Calculated properties

The (100) surface plane of YPt2Cu (#139) (t_film = 8.2 Å) was studied in HSE03, where its calculated band-gap energy equals 0.00 eV.

Within HISS, La2WMoC3 (Cm) is found to have a mean density of states in a window of roughly ±0.2 eV centred on E_F of 0.253 states/eV per atom.

Within v2-sregTM, the (100) surface plane of D022 VPd3 (t_film = 7.6 Å) (remark: not the ground state) is found to have a magnetic moment of 0.33 μB per atom.

Within DFT-r2SCAN, In replacing Au in Au2Bi3 (#194) (substituted fraction x = 1/12) is found to have a length of lattice vector a of 4.874 Å, a c-axis lattice parameter of 13.53 Å, a ⟨d⟩ from the doped site to its 8 NNs of 3.141 Å and a change in cell volume per atom of 1.405 %.

Within WC, Bi substituting for Si in A15 Nb3Si (Pm-3n) (25% Bi) is found to have a mean density of states in a window of roughly ±0.4 eV centred on E_F of 1.024 states/eV per atom.

Within DFT (LDA), BiSbTe3 (#31) (remark: doubtful) is found to have a m_e* of 0.21 m_0.

Within DFT-PBEsol, a neutral Nb-on-Mg antisite in MgNbPt2 (#123) (32-site supercell, all Δμ = 0 relative to the elemental phases) is found to have an energy of formation of 1.54 eV.

K2MgCoH6 (#147) was studied in rev-vdW-DF2, where its mean density of states in a window of roughly ±0.4 eV centred on E_F equals 0.284 states/eV per atom.

Within DFT-r2SCAN, Cd substituting for Na in Na2ThAg2Se4 (C2/m) (1 in 8) is found to have a cell spin magnetic moment of 0.926 Bohr magnetons and a largest atomic spin magnetic moment of 0.266 Bohr magnetons.

A neutral Co vacancy in InCoF6 (R-3) (32-atom cell) was studied in DFT-PBEsol, where its mean density of states in a window of roughly ±0.4 eV centred on E_F equals 0.782 states/eV per atom, its spin polarization near E_F equals -38.60 %, its cell spin magnetic moment equals 14.03 Bohr magnetons and its largest atomic spin magnetic moment equals 3.111 Bohr magnetons.

Ta replacing Mo in SrMoO4 (#14) (substituted fraction x = 1/4) was studied in AM05 (remark: doubtful: it includes the strain energy of another functional's geometry), where its substitution energy equals 0.76 eV.

Within GW (G0W0@r²SCAN), CdSn3Zn2O6 (Pm) is found to have a calculated widest gap in the density of states around E_F of 0.888 eV and a calculated energy gap between occupied and unoccupied states of 0.888 eV.

Within DFT-r2SCAN, Sc3IrRh2Sn3 (#189) is found to have a length of lattice vector a of 7.408 Å, a c-axis lattice parameter of 3.592 Å, a crystallographic density D_x of 8.649 g/cc, an average distance from each atom to its closest neighbor of 2.774 Å and a shortest interatomic distance of 2.707 Å.

The (11-20) surface plane of RbLiSnF6 (#149) (t_film = 8.1 Å) was studied in HSE12, where its ionization potential (IP) equals 8.64 eV.

In2Te3 (R-3c) was studied in DFT-PBEsol (remark: doubtful), where its mean density of states in a window of roughly ±0.4 eV centred on E_F equals 0.273 states/eV per atom.

Co replacing Pt in Fr2PtH2 (#139) (substituted fraction x = 1/5) was studied in DFT-PBEsol, where its substitution energy equals 2.71 eV.

Within DFT-PBEsol, Al replacing Zn in Mn4ZnN3 (#194) (with 25% aluminum) is found to have a mean density of states in a window of roughly ±0.4 eV centred on E_F of 0.633 states/eV per atom, a spin polarization near E_F of -21.60 %, a cell spin magnetic moment of 32.53 Bohr magnetons and a largest atomic spin magnetic moment of 2.262 Bohr magnetons.

A 2D sheet of LiH2N was studied in LAK, where its ionization potential (IP) equals 4.74 eV.

Within DFT-PBEsol, the (11-20) surface plane of CrRh3 (#187) (t_film = 4.0 Å) is found to have a work function Φ of 4.59 eV.

TaMoS3Se (Cm) was studied in rVV10, where its E_f equals -0.95 eV/atom.

Within DFT-HSE06, the (110) surface of Co2NiGa3 (P4/mmm) (7.9 Å film) (remark: doubtful: it includes the strain energy of another functional's geometry) is found to have a surface formation energy of 0.61 J/m2.

Fe2CoPt3 (#10) was studied in HISS, where its magnetic moment equals 1.67 μB per atom.

Within optB88-vdW, Cu replacing Pt (4-fold site) in Y2Pt3ZnGa4 (#21) (substituted fraction x = 1/9) is found to have a mean density of states in a window of roughly ±0.4 eV centred on E_F of 0.508 states/eV per atom.

The (110) surface plane of In2GeS (#122) (t_film = 6.3 Å) was studied in DFT-r2SCAN, where its ionization potential (IP) equals 4.87 eV.